Simulation summary

[the mean of r2SCAN and BEEF-vdW] atomic oxygen on a Pt monolayer on Pd/Pt(111) at a strain of +3%: oxygen adsorption energy for the coverage step from 1/2 to 1 ML = 0.18 eV, energy change on swapping the surface and subsurface layers under oxygen = -0.018 eV atom⁻¹
[HSE06] chemisorbed O on 1 ML Tc/Ru(0001) strained by +2%: oxygen adsorption energy for the coverage step from 1/2 to 1 ML = -2.87 eV